First-principles data

gas-phase dissociation SiEt(OMe)⁺ → Si(OMe) + C2H5⁺ by ωB97M-V//ωB97X-D3(BJ) (remark: not checked against measurements) => dissociation energy at 0 K 3.24 eV
the gas-phase dissociative electron attachment e⁻ + SiMe(OEt) → Si(OEt)⁻ + CH3 by B2GP-PLYP-D3(BJ)//ωB97X-D3(BJ) (remark: not checked against measurements) => Eth (thermochemical, 0 K) 2.68 eV
bixbyite diindium trioxide, Rh-for-In substitution, In site with S6 symmetry, neutral charge state, defect concentration 1×10²⁰ cm⁻³, T = 300 K, RTA by PBEsol (partly with r²SCAN force constants) + T-matrix and Boltzmann transport (remark: the same calculation in r2SCAN missed its lab check) => upper cutoff frequency for 50% of the cumulative phonon thermal conductivity 1.5 THz, phonon mean-free-path threshold below which 50% of heat conduction occurs 120 nm
amorphous 5:1:3 indium-gallium-zinc oxide, In atom (bonded to 5 O; 2.89 Å from the defect) at interstitial H (charge +1; as a hydroxyl; nearest metals Zn at 2.4 Å, In at 2.7 Å, In at 2.9 Å, In at 2.9 Å and In at 2.9 Å) by r²SCAN (remark: not checked against measurements; a learned potential made the glass; includes a lasting rearrangement of the glass; without the cell's charged background, about 0.2 eV higher per unit of positive charge; with the core hole its sign may differ) => ΔEB(In 1s, initial state) with respect to the pristine-film In average -0.25 eV, initial-state chemical shift of the In 1s XPS binding energy from the same atom's defect-free value -0.14 eV
WCl5 adsorbed on Si-terminated tetragonal WSi2(112) by detailed balance with unit sticking on rev-vdW-DF2 (remark: this method missed its lab check on binding energies) => log10(kd/s⁻¹) for desorption at 200 °C -11.9, log10(kd/s⁻¹) for desorption at 300 °C -6.7, log10(kd/s⁻¹) for desorption at 400 °C -3.0
S-for-Si substitution at the Σ5 (310)[001] STGB of fluorite NiSi2, substitutional at a Si site 2.0 Å from the GB plane, one solute per 0.92 nm² by r²SCAN (remark: not checked against measurements; the solute relaxes over 1 Å off that site) => impurity segregation energy with respect to a substitutional lattice site in bulk NiSi2 (negative if bound) -0.67 eV
gaseous AlH(OiPr), name: hydrido(isopropoxo)aluminium by ωB97M-V without VV10//ωB97X-D3(BJ) (remark: not checked against measurements) => α_iso (static, electronic) 12.2 Å³
gas-phase dissociative electron attachment e⁻ + Ru(chd)(CO) → Ru(CO)⁻ + chd, chd: 1,3-cyclohexadiene by r²SCAN-D4//ωB97X-D3(BJ) (remark: not checked against measurements) => Eth (thermochemical, 0 K) 1.52 eV
bare TiN(100) slab, reaction MoO2Cl2 → MoO2Cl2* (between the inhibitors) at a full inhibitor layer of aniline (bound by aniline → C6H6N* + ½ H2; 4.5 per nm²), 1.78 nm² of surface per supercell by r²SCAN+rVV10 (remark: not checked against measurements; the top may be a constrained point on the way into the layer) => apparent activation energy relative to the separated reactants 0.69 eV
the reaction Mo(CH2CHCH2)Cp(CO)* → Mo(CH2CHCH2)(Cp)* + CO* on Mo(111) by optB88-vdW//rev-vdW-DF2 (remark: the same calculation in rev-vdW-DF2 missed its lab check) => activation energy from the adsorbed reactant 0.01 eV
a shorted capacitor of polar (Pca21) Hf0.5Zr0.5O2 (001) between Ir(110) electrodes, 8 cation planes thick, ordered alloy, fcc Ir strained to fit the film, abrupt single-domain model, polarization counted from cubic fluorite, polarized from bottom to top, with one O vacancy in the outermost layer at the bottom interface, one per 79 Å², neutral cell, planes counted from the interface that the polarization points away from by r²SCAN+rVV10 (remark: not checked against measurements) => mean Bader charge per cation in cation plane 7 2.67 e, mean Bader charge per cation in cation plane 8 2.44 e
the gas-phase dissociative electron attachment e⁻ + SiMe3(NEt2) → SiMe2(NEt2) + CH3⁻ by ωB97M-V//ωB97X-D3(BJ) (remark: not checked against measurements) => Eth (thermochemical, 0 K) 3.90 eV
acetic acid-induced W–O scission in WO2(OH)-OWO2OH (a cluster mimicking WO3) in aqueous medium, plus 3 explicit H2O, etchant conc. 1 M, route beginning with attachment of the incoming group to the metal by r²SCAN-D4/SMD//B3LYP-D4 (remark: this method missed its lab check; rough, as its top isn't a saddle; the metal has fewer neighbors than in many solids, so may react far more easily than its film; the metal may hold too few waters; ωB97M-V's barriers on metals are below measured ones; forms with a further bridge, which can be much lower, were left out) => Gibbs free energy barrier at 25 °C (largest rise from the reactants or any preceding minimum) 48.5 kJ mol⁻¹, log₁₀(k_TST/s⁻¹) per bond (25 °C, [etchant] = 1 M) 4.3
Si-terminated C54 TiSi2(010) with one adsorbed N atom per cell, cut with its top layer 0.72 Å above the next (Ti) layer, 163 Å² surface cell, with a the shortest axis and c the longest by r²SCAN (remark: the bare face reconstructs in this cell) => mean Si-N nearest-neighbour distance for bonds between added atoms and the substrate 1.74 Å, mean Ti-N nearest-neighbour distance for bonds between added atoms and the substrate 1.97 Å
CI2 + H⁻ channel of DEA to gaseous CHI2 by PBE0-D3(BJ)//ωB97X-D3(BJ) (remark: not checked against measurements) => Eth (thermochemical, 0 K) 3.36 eV
SiO2 layer on the (110) surface of silicon, Si atom (bonded to 3 O at 1.61 to 1.64 Å and 1 Si at 2.31 Å; 1.5 Å from the defect's centre; 2.1 Å into the amorphous SiO2 from the interface) at an O vacancy (charge 0; 2.5 Å into the amorphous SiO2 from the interface) in a stack by PBEsol ΔSCF on HSE06 geometries (remark: atoms' shifts narrowly missed their lab check; one small model of the interface; the frozen core made Si's shifts 12% too large in test molecules; includes this model's interface dipole) => silicon 2p core-electron binding energy relative to its average inside the Si with the defect absent 2.34 eV, initial-state part of ΔEB(Si 2p) w.r.t. the mean EB of interior sites in the Si with the defect absent 0.74 eV, contribution of final-state effects to ΔEB(Si 2p), measured from the mean EB inside the Si without the defect 1.60 eV
single sulfur solute atom on a substitutional site 3.9 Å below the (100) surface of palladium by RPBE on rescaled rev-vdW-DF2 geometries (remark: the same calculation in rev-vdW-DF2 missed its lab check on pure metals) => E_sub (S from H2S(g) − H2(g), Pd to Pd(s)) 0.44 eV
4H-carborundum, Mo-for-C substitution, Wyckoff position 2b, coordinated by 4 Si at an average distance of 1.88 Å, chemical potentials referenced to the elemental phases (Δμi = 0) by HSE06 (remark: a hybrid suits this metal reservoir poorly; not checked against measurements) => formation energy in the -1 charge state with the Fermi level at the valence band maximum 10.97 eV
cobalt monosilicide (CoSi) [P2_13], P randomly substituted for Si, 12.0 defects per 100 lattice sites, i.e. 24% of the Si sublattice by r²SCAN on PBEsol geometries => approximate Co share of the projected DOS at the Fermi level 91 %, approximate Si share of the projected DOS at the Fermi level 5 %, approximate P share of the projected DOS at the Fermi level 4 %
Si-H scission by HF (aq., SiH(GeH3)F-H cluster for SiGe), associative pathway, 3 additional explicit waters, etchant concentration 1 mol/L by r²SCAN-D4/SMD//B3LYP-D4 (remark: this method missed its lab check) => Gibbs free energy barrier at 25 °C (largest rise from the reactants or any preceding minimum) 45.0 kJ mol⁻¹, log₁₀(k_TST/s⁻¹) per bond (25 °C, [etchant] = 1 M) 4.9
a 4-atom Cu cluster on α-cristobalite SiO2(101) with 4.9 Si-H per nm², lowest form found, unreacted with the surface by rev-vdW-DF2 (remark: the same calculation in r2SCAN+rVV10 missed its lab check; rests on an intact structure that is metastable against reacting with the surface; a cluster changed between flat and heaped in this method) => average adatom–adatom binding energy per atom of the cluster, isolated-adatom reference (positive = attractive) 1.66 eV, E_(N−1) + E1 − EN (adsorbed clusters and isolated adatom) 2.74 eV, per-atom energy with the bulk metal as zero 1.77 eV, average binding energy per atom of the supported cluster, free-atom reference (positive = bound) 1.83 eV, energy to split into supported clusters of 2 and 2 atoms 1.74 eV
wurtzite AlN with Ca on 16.7% of the cation sites and Zr on 16.7% of the cation sites, (0001) film at -1% biaxial strain, one quasi-random Al32Ca8Zr8N48 cell by r²SCAN+rVV10 => mean Born effective charge of nitrogen at right angles to the c axis -2.75 e, mean c-axis Born effective charge of N -2.86 e
bare α-Al2O3(0001), F atom (in F4Mo; bonded to Mo, and to Al of the surface) of reacted MoF6 (split into F4Mo (on Al and O) and 2 × F (on Al)), coverage 0.73 per nm² by PBEsol ΔSCF on r²SCAN+rVV10 geometries (remark: its lab check passed, but had no case like this; other products may be lower) => F 1s XPS binding energy referred to the vacuum level of the surface before adsorption and calibrated to a single measured peak 691.04 eV
Zr-doped SrTiO3 perovskite (1 Zr replacing Ti per 4 f.u.), (001) film coherently strained to SrRuO3, space group P1, pseudocubic axes a ≤ b, single domain, 0 K, constant strain by LDA (remark: the same calculation in r2SCAN+rVV10 missed its lab check; functionals give different space groups; for one orientation of the dopants; the cell is polar, so this may be a frozen ferroelectric's response; omits the quantum motion that keeps real SrTiO3 non-polar) => average static permittivity ⟨εs⟩ 156, static dielectric constant εs normal to the film plane 45.4, static κ along the a axis 211, b-axis static dielectric constant 212, static k value in the c direction 45.4